Task: estimate the DFT (r2SCAN) result for the C interstitial in sphalerite SeZn (remark: the spin is unsure; a lower state may be missing).
Answer: number of unpaired electrons in the +2 charge state 0.0, number of unpaired electrons in the +1 charge state 1, number of unpaired electrons in the -1 charge state 1, m_loc(C), q = +1, PAW-sphere projection 0.17 μB and m_loc(C), q = -1, PAW-sphere projection 0.40 μB

Task: estimate the PBEsol + spin-orbit coupling + Landauer transport result for the interface of fcc Cu(111) with overlying CrB-type HfAl(001) (from bottom to top, interface supercell of 19:6 surface cells, strain no more than 1.7%, close-packed rows 10° off those of the crystal before) (remark: the same calculation in r2SCAN missed its lab check on sharp joins of pure metals; an idealized interface).
Answer: resistance–area product (RA) 2.41 fΩ m², R̄ (incident from bottom Cu) 78.0 %, ⟨R⟩ from the top HfAl side 40.2 % and conductance per area from the Landauer formula 0.2448 ×10¹⁵ S/m²

Q: What does r²SCAN ΔSCF on r²SCAN+rVV10 geometries give for an N atom (in C6H18N3Ti; bonded to 2 C and Ti; one of 2 alike) of the adsorbed product of the step O-H* + Ti(NMe2)4 → O-Ti(NMe2)3* + HNMe2 on OH-terminated amorphous InGaZnO4 (6.9 OH nm⁻²) (adsorbate coverage of 0.86 per nm²) (remark: not checked against measurements; one small patch, and a learned potential made the glass; the surface is metastable, as it has a lower form; the product may have lower forms)?
A: The N 1s photoemission binding-energy shift ΔE_b from the N site bonded to 2 C and Ti in an isolated TDMAT molecule is -0.73 eV, the initial-state part of the N 1s shift (relative to N bonded to 2 C and Ti in gaseous Ti(NMe2)4) is 0.22 eV and the final-state (screening) part of the N 1s shift (relative to N bonded to 2 C and Ti in gaseous Ti(NMe2)4) is -0.95 eV.

Task: estimate the hybrid DFT (HSE06) result for a Cr-for-Hf substitution in baddeleyite-type HfO2 (charge 0, spin 1, about C1 symmetry, nucleus: O with 3 Hf at 2.06 to 2.12 Å, 2.76 Å from the atom with the most spin).
Answer: p contribution to the site's PAW-sphere spin magnetisation 0.007 electrons

Task: estimate the transition-state theory on r²SCAN+rVV10 result for the ligand transfer F* + Hhfac → hfac* + HF, which hands hfac to a top Zr atom (originally bonded to 5 F and 3 O) on fluorinated (-111) facet of m-ZrO2 carrying 18.0 F per square nanometre (in-plane supercell area: 1.33 nm2) (remark: this method missed its lab check on barriers; a lower path may exist; the starting site has a lower form; the surface is metastable, as it has a lower form).
Answer: log10 r (r in s⁻¹ per free site) from the gas phase at 1 Torr, 150 °C -6.3, log10 r (r in s⁻¹ per free site) from the gas phase at 1 Torr, 250 °C -5.1, log10 r (r in s⁻¹ per free site) from the gas phase at 1 Torr, 350 °C -4.3, base-10 logarithm of the forward rate constant in s⁻¹ at 150 °C, with the adsorbed state as the initial state -1.3, base-10 logarithm of the forward rate constant in s⁻¹ at 250 °C, with the adsorbed state as the initial state 1.4 and base-10 logarithm of the forward rate constant in s⁻¹ at 350 °C, with the adsorbed state as the initial state 3.2

Q: What does hybrid DFT (HSE06) give for a vacancy of W beside O on Se's site in free-standing monolayer 2H-WSe2 (remark: a charge is only barely stable)?
A: The highest accessible stable charge state q is 1 e and the smallest stable q (signed) is -2 e.

Q: What does scalar-relativistic MP2 give for an isolated pair of neutral B and Tl atoms (lowest electronic state found, head-on collision, by centre-of-mass energy) (remark: not checked against measurements)?
A: The minimum interatomic separation R_min in a collision at 300 eV is 0.649 Å, the minimum interatomic separation R_min in a collision at 1000 eV is 0.4348 Å and the minimum interatomic separation R_min in a collision at 3000 eV is 0.2838 Å.

Task: estimate the HSE06 on r²SCAN geometries result for a Zn atom (bonded to 4 O; 2.09 Å from the defect) at an O vacancy holding two H (charge +2; as one H on metal and a hydroxyl; the missing O was bonded to 1 Ga and 3 Zn; nearest metals Ga at 1.7 Å, Zn at 2.0 Å, Zn at 2.1 Å, Zn at 2.4 Å and Ga at 3.3 Å) in a-In–Ga–Zn–O with cation ratio In:Ga:Zn = 1:3:6 (remark: such values missed their lab check; a learned potential made the glass; includes a lasting rearrangement of the glass).
Answer: nuclear quadrupole coupling constant C_Q of ⁶⁷Zn -16.4 MHz